Formula  Space group  Theory  E$_f$ [eV/atom]
RbMnSbSe$_3$  No. 36  r2SCAN+rVV10  -0.82
MgAg$_5$Ga$_2$  No. 139  r2SCAN  -0.03